Within DFT (r2SCAN), Ag2Au2GeSb3 in P4/mmm (remark: doubtful: the cell and its end members may not have kept one structure) is found to have an energy of mixing from Au4GeSb3 and Ag4GeSb3 in the Pm-3m structure of 5.436 meV/atom.